When an O atom (bonded to 1 Ga and 2 Zn; 3.69 Å from the defect) at interstitial H (charge -1; as a hydroxyl; nearest metals Zn at 2.4 Å, Zn at 2.4 Å, Ga at 2.5 Å, Zn at 2.6 Å and Ga at 2.8 Å) in non-crystalline In–Ga–Zn oxide with [In]:[Ga]:[Zn] = 4:2:3 is calculated with LAK on r2SCAN geometries (remark: such values missed their lab check; a learned potential made the glass; it may ionize in a larger cell; metals trap two of the electrons, and in HSE06 such forms are almost never as stable as charge +1), the electric quadrupole coupling constant C_Q of the O-17 nucleus is 3.68 MHz.

We ran DD-PBE0 on r2SCAN geometries on interstitially incorporated Co in amorphous Al2O3 (total charge +3, EF halfway between the band edges, sample mean over cells with the metal at each cell's lowest-energy site) (remark: not checked against measurements; a learned potential made the glass; an electronic state is unsure) and found that its solution energy (atomic Co reference) is -1.41 eV.

We ran one-shot HSE06 on r2SCAN+rVV10 orbitals and geometries on an unsupported 8-cation-layer Hf0.5Zr0.5O2 (110) slab cleaved from the monoclinic P21/c phase (Hf/Zr/Hf/Zr plane sequence, 2 O replaced per side per 38 Å² cell, with 2 F for every O removed) (remark: not checked against measurements; the k-mesh can miss a band edge) and found that its higher of the two faces' vacuum levels minus the valence band edge energy is 10.55 eV, its ionisation potential referenced to the lower of the two faces' vacuum levels is 10.48 eV, its electron affinity χ on the side with the higher vacuum level is 4.81 eV, its electron affinity (EA) on the lower-vacuum-level side is 4.75 eV and its calculated electronic band gap (counting any surface states) is 5.73 eV.

When the band of the antisymmetric C-H stretch of CH3 bonded to N (4 modes per cell) at the reacting site after the step SiMe3(NMe2) → SiMe3* + NMe2* on bare AlN(10-10) (computational cell 0.9 nm² in area) is calculated with r2SCAN+rVV10 (remark: the product may have lower forms), the bond length averaged over the stretching bonds is 1.103 angstrom and the Cartesian harmonic force constant k coupling the two atoms along their bond is 26.8 eV/Å².